r2SCAN+rVV10 predicts that Fm-3m HfB12(110) on Pn-3m Cu2O(110) has a shortest interatomic distance across the interface of 2.01 angstrom and a dipole potential step across the interface of 0.08 eV.
r2SCAN with hybrid band edges predicts that a-In0.8Ti0.2O1.6/GaN (remark: a learned potential made the glass; this method failed a lab check: barrier for electrons) has a CBO (insulator relative to the semiconductor) of -1.044 eV.
HSE06 + SOC gives the In0.125Al0.875As0.625P0.375/GaAs heterojunction (substrate: GaAs(001)) a CBO (second layer relative to the first layer) of -0.040 eV, a VBO (first layer relative to the second layer) of -0.638 eV, a calculated energy gap of the first layer of 1.982 eV and a calculated energy gap of the second layer of 1.304 eV.
r2SCAN+rVV10 with HSE06 band edges gives monolayer Sb2Te3 contacted by Ag (111) (remark: this method failed a lab check: a barrier's change between two contacts, against spectra) an n-type SBH of -0.287 eV and a p-type SBH of 1.021 eV.
r2SCAN+rVV10 gives R-3m CuInO2 (01-12) on top of Pbcm CaNb2O4 (010) an interfacial work of separation of 1.20 J m-2, a shortest interatomic distance across the interface of 2.25 angstrom and a dipole potential step across the interface of 1.75 eV.
r2SCAN+rVV10 predicts that Pmc2_1 AlInN2 (010) [wurtzite (10-10)] on top of Cmcm MgTi2O5 (110) has an interfacial work of separation of 2.19 J m-2, a shortest interatomic distance across the interface of 2.03 angstrom and a dipole potential step across the interface of -0.29 eV.
r2SCAN+rVV10 with HSE06 band edges gives P4_2/mnm IrO2 (110) deposited on P-4m2 InGaSb2 (001) [zincblende (100)] (remark: this method failed a lab check: a barrier's change between two metals on one substrate) an n-type SBH of 0.33 eV and a p-type SBH of -0.22 eV.
r2SCAN+rVV10 with HSE06 band edges gives P-6m2 TaN (10-10) deposited on Ibam Na3AgO2 (110) (remark: this method failed a lab check: a barrier's change between two metals on one substrate) an n-type SBH of 0.21 eV and a p-type SBH of 2.08 eV.
r2SCAN+rVV10 predicts that Al(001) on V-ended V2AlC(0001) (211 MAX structure) has an interfacial separation of 2.09 angstrom.
r²SCAN predicts that V3Ir on Si(110) has an interfacial energy γ of 0.84 J m-2.
r2SCAN+rVV10 predicts that Fm-3m LaMg3 (100) on top of Fd-3m ScNi2 (100) has an interfacial work of separation of 2.52 J m-2, a shortest interatomic distance across the interface of 2.42 angstrom and a contact potential of -1.18 eV.
r2SCAN with HSE06 band edges gives a Ti2Pd3 contact on SiGe (100) (remark: this method failed its lab check) an n-type SBH of 0.64 eV and a p-type SBH of 0.40 eV.
r2SCAN+rVV10 gives F-43m GaP (110) on top of P-4m2 AlInP2 (112) [zincblende (110)], fit 2 an interfacial work of separation of 1.99 J m-2, a shortest interatomic distance across the interface of 2.37 angstrom and a potential energy step across the interfacial dipole layer of 0.18 eV.
r2SCAN with hybrid band edges predicts that a-Ti0.7Mg0.3O1.7/4H-SiC (remark: a learned potential made the glass; this method failed a lab check: barrier for electrons) has a CBO (insulator relative to the semiconductor) of -0.212 eV.
r2SCAN+rVV10 predicts that P-4m2 InGaAs2 (100) [zincblende (110)] on top of Fm-3m Rb2TeCl6 (110) has an interfacial work of separation of 0.60 J m-2, a shortest interatomic distance across the interface of 2.26 angstrom and a dipole potential step across the interface of 0.75 eV.
r2SCAN with HSE06 band edges predicts that Ba3Bi on a-HfO2 (remark: a learned potential made the glass; doubtful) has a p-type SBH of 4.656 eV.
r2SCAN+rVV10 predicts that I4/mmm La2BiO2 (101) on top of Fm-3m CaF2 (110) has a shortest interatomic distance across the interface of 2.19 angstrom and a dipole potential step across the interface of 0.58 eV.
r2SCAN+rVV10 with HSE06 band edges gives a film of Sc (0001) on CaMoO4 (001) (remark: the interface didn't stay intact) an n-type SBH of 0.51 eV.
HSE06 with r2SCAN's spin-orbit shift predicts that a MoSTe/ZrSe2 heterobilayer (remark: unreliable, as it has next to no gap) has a calculated energy gap of the bottom layer of 1.075 eV and a calculated energy gap of the top layer of 1.490 eV.
r2SCAN with HSE06 band edges gives a PtSi contact on Si (110), with Sb segregated at the interface (remark: this method failed its lab check) an n-type SBH of 0.47 eV and a p-type SBH of 0.65 eV.
r2SCAN+rVV10 with HSE06 band edges gives a HfSeS/WS2 heterobilayer a CBO (top layer relative to the bottom layer) of -0.915 eV.
HSE06 predicts that the F-43m InAs (110)/P-4m2 InGaAs2 (100) [zincblende (110)] heterointerface (remark: not checked against measurements) has a VBO (film relative to the substrate) of -0.04 eV and a CBO (film relative to the substrate) of -0.34 eV.
r2SCAN+rVV10 gives Pnma LaScO3 (100) on top of Pnma SrRuO3 (100) (remark: this method missed its lab check) an out-of-plane electronic dielectric constant of the film of 4.65.
r2SCAN+rVV10 with HSE06 band edges predicts that P4/nmm ZrSiS(001) on F-43m ScPdSb(110) (remark: this method failed a lab check: a barrier's change between two metals on one substrate) has an n-type SBH of 0.57 eV and a p-type SBH of -0.17 eV.
HSE06 with r2SCAN's spin-orbit shift predicts that a ZrNI/MoSi2N4 heterobilayer has a calculated energy gap of the bottom layer of 2.396 eV and a calculated energy gap of the top layer of 1.168 eV.
r2SCAN+rVV10 predicts that F-43m GaSb (110) on top of P-4m2 AlInAs2 (100) [zincblende (110)] has an interfacial work of separation of 1.58 J m-2, a shortest interatomic distance across the interface of 2.45 angstrom and a potential energy step across the interfacial dipole layer of -0.09 eV.
r2SCAN+rVV10 with HSE06 band edges predicts that the Cmcm La3TaO7 (001)/F-43m AlP (110) heterointerface has a VBO (film relative to the substrate) of -2.56 eV and a CBO (film relative to the substrate) of 0.11 eV.
r2SCAN+rVV10 with HSE06 band edges predicts that I4/mmm SrGa4(112) on P-3m1 HfS2(0001) (remark: this method failed a lab check: a barrier's change between two metals on one substrate) has an n-type SBH of 0.24 eV and a p-type SBH of 1.61 eV.
r2SCAN+rVV10 gives Pm-3m MgAu (100) on top of Pmn2_1 Te2SO7 (010) (remark: this method failed a lab check: work of separation) an interfacial work of separation of 1.07 J m-2.
HSE06 + SOC gives the Al0.125Ga0.875P/AlP heterojunction (substrate: GaP(001)) a CBO (second layer relative to the first layer) of -0.546 eV, a VBO (first layer relative to the second layer) of 0.520 eV, a calculated energy gap of the first layer of 2.230 eV and a calculated energy gap of the second layer of 2.204 eV.
r2SCAN+rVV10 predicts that Cmcm Fe3Al2Si4 (001) on top of R-3m Tl2O (0001) (remark: this method failed a lab check: work of separation) has an interfacial work of separation of 1.30 J m-2.
r2SCAN+rVV10 gives a film of Pb (111) on Ta2O5 (111) (remark: this method failed a lab check: a work of adhesion's change between two substrates) an interfacial work of separation of 0.41 J m-2, an adhesion energy W_ad (capped at twice the metal's surface energy) of 0.41 J m-2 and a wetting angle θ of 97 degrees.